At the LAK on r2SCAN geometries level, the 108 O atoms in amorphous oxide of In and Ga in the atomic ratio 2:1 (quenched sample no. 5, free of defects) (remark: such values missed their lab check; a learned potential made the glass) shows an overall mean magnitude of the ¹⁷O NMR quadrupolar coupling C_Q of 3.21 MHz, an average absolute ¹⁷O NQCC (C_Q) across the 47 sites bonded to 3 metal cations of 4.44 MHz and an average absolute ¹⁷O NQCC (C_Q) across the 61 sites bonded to 4 metal cations of 2.26 MHz.